- cesium sodium arsenide CsNa2As (R3m): SevenNet-0 (machine-learned potential) lowest optical-branch frequency at the BZ center (negative for an imaginary mode) 43.39 1/cm
- hafnium zirconium chromium carbide HfZr2CrC4 (P-1), C2/m ordered phase: MACE-MPA-0 (machine-learned potential) volume per atom 11.8 A^3/atom
- SrZnGeSe4 (Ama2): r2SCAN effective mass of electrons 0.43 m₀
- TiOsFeAl intermetallic (F-43m), (001) plane strained biaxially by +2.4%: PBEsol ρ_calc 9.916 g/cm^3, mean distance to the closest neighbouring atom 2.595 Å, shortest Os–neighbor distance in the first coordination shell 2.595 Å, longest Os–neighbour distance in the first coordination sphere 2.595 Å, (001) out-of-plane strain -2.125 %